DFT results

When the (121) surface of CoScO3 (Pnma) (no spin) is calculated with r²SCAN, the ionization potential is 5.89 eV.

When LiZr4O4N2 (P2/m) is calculated with r²SCAN, the mean atomic volume is 12.4 Å^3/atom.

We ran r2SCAN+rVV10 on Al15GeTe8S16(310) surface (Cm) (remark: perhaps lowered by a distortion) and found that its E_surf is 0.66 J m⁻².

When PbZnZr (P63/mmc) is calculated with r²SCAN, the mean atomic volume is 20.8 Å^3/atom.

When ordered Mg0.5Zn0.5O (Pmc21) is calculated with r2SCAN+rVV10, the mean atomic volume is 11.7 Å^3/atom.

We ran r²SCAN on Al2InCl7 (C2) and found that its G-modulus is 3 GPa and its Young's modulus is 8 GPa.

In experiments on Na2O2 (hexagonal, P-62m), the density is 2.6 g/cm³. We ran r²SCAN on Na2O2 (Cmce) and found that its crystallographic density D_x is 2.54 g/cm³, its energy relative to competing phases is 11 meV atom⁻¹ and its E_coh per atom is 3.14 eV per atom.

When 2H-SiC (P63mc) is calculated with HSE06 (remark: or more), the smallest HSE06-calculated vertical energy difference between the electron band and the next band near the CB edge is 3 eV and the smallest HSE06 direct gap between the first and second conduction bands near the band edge (up to 5 eV) is 5.00 eV.